With r2SCAN+rVV10, we obtain for the reaction Br* + H* → HBr(g) (recombinative desorption) at an atom of a step's edge and the lower terrace's nearest (Si-Br and C-H) on stepped (000-1) surface of 4H-SiC (bilayer step height), all other surface sites capped by H (2.62 nm² supercell) (remark: this method missed its lab check on barriers; a spin crossing wasn't calculated; other bonds change too) a backward barrier from the adsorbed products of 0.34 eV and an overall barrier height, largest energy difference between any state and a later, higher one, counting desorption of 4.56 eV.